{"compound": "ordered Ba₀.₀₆₂₅Sr₀.₉₃₇₅", "space_group": "P4/mmm, #123", "system": "neutral Sr vacancy defect (Vac_Sr) (site 5 of 7), 32 atoms/cell", "method": "r2SCAN meta-GGA", "mean outward NN displacement Δr around the defect [Å]": -0.034, "largest displacement of a host atom [Å]": 0.077}
{"compound": "CuRhCa₃", "space_group": "Pmmn, #59", "system": "(1 0 0) slab, film thickness 12.6 Å", "method": "r2SCAN meta-GGA", "electron work function [eV]": 2.98}
{"compound": "HgTl", "space_group": "Pm-3m", "system": "(110) surface, 13.3 Å film", "method": "vdW-DF", "electronic density of states near the Fermi level (within about 0.2 eV) [states/eV per atom]": 0.515}
{"compound": "NbCu₃S₃Se", "space_group": "R3m, #160", "system": "Co atom occupying a Cu lattice site (Co_Cu), 1 of 12 replaced", "method": "HSE06 hybrid DFT", "remark": "doubtful: it includes the strain energy of another functional's geometry", "substitution energy [eV]": -0.30}
{"compound": "Au₃Lu", "space_group": "Pmmn, #59", "system": "(1 0 0) slab, film thickness 4.9 Å", "method": "HSE06 hybrid DFT", "remark": "doubtful: it includes the strain energy of another functional's geometry", "γ_surf [J/m^2]": 0.87}
{"compound": "AlGa₅P₂As₄", "space_group": "Pmm2, #25", "system": "neutral As-on-Ga antisite (As_Ga) (site 4 of 5), 24 atoms/cell", "method": "HSE06 hybrid DFT", "computed width of the largest electronic gap close to E_F [eV]": 0.243, "computed energy gap between occupied and unoccupied states [eV]": 0.000}
{"compound": "AgGeSeS₂", "space_group": "C2/m, #12", "method": "HSE06+D3(BJ)", "remark": "doubtful: it includes the strain energy of another functional's geometry", "formation energy from the elements [eV atom⁻¹]": -0.20}
{"compound": "uranium dibismuthide", "space_group": "P4/nmm, #129", "system": "(0 0 1) slab, film thickness 8.8 Å", "method": "r2SCAN meta-GGA", "remark": "not the ground state", "electronic density of states near the Fermi level (within about 0.2 eV) [states/eV per atom]": 0.960, "spin polarization around the Fermi energy [%]": 30.76, "largest on-site spin moment [Bohr magnetons]": 2.492}
{"compound": "CrFrSe₂", "space_group": "R3̄m, #166", "method": "GGA-PBEsol", "V/N [Å^3/atom]": 25.9}
{"compound": "Pd5Au4Ag2", "space_group": "P-1", "system": "(010) surface, 14.5 Å film", "method": "r2SCAN meta-GGA", "electron work function [eV]": 4.98}
{"compound": "Ag₂Pd₅", "space_group": "C2/c, #15", "system": "(1 0 0) slab, film thickness 12.3 Å", "method": "HSE06 hybrid DFT", "computed bandgap [eV]": 0.00}
{"compound": "LaZrNi2Ge2", "space_group": "P-3m1", "method": "rev-vdW-DF2", "electronic density of states near the Fermi level (within about 0.2 eV) [states/eV per atom]": 0.606}
{"compound": "TaSn3SSe7", "space_group": "Pm", "system": "Bi substituting for Se (site 7 of 7), 14.3% Bi", "method": "rVV10", "remark": "doubtful: the average over energy may be far from the value at the Fermi level itself, and can even change the other way", "electronic density of states near the Fermi level (within about 0.4 eV) [states/eV per atom]": 0.336}
{"compound": "TaHf₃S₄Se₄", "space_group": "Cm, #8", "system": "neutral Se vacancy defect (Vac_Se) (site 1 of 4), 24-atom supercell, referenced to the pure elements", "method": "SCAN+rVV10", "remark": "doubtful: it includes the strain energy of another functional's geometry", "formation enthalpy [eV]": 3.86}
{"compound": "Mo₆BaKTe₆", "space_group": "P6̄, #174", "method": "PET-OMat-S (machine-learned potential)", "compression modulus [GPa]": 35}
{"compound": "Cr₃V", "space_group": "Cmcm, #63", "method": "SOGGA", "electronic density of states near the Fermi level (within about 0.2 eV) [states/eV per atom]": 0.549}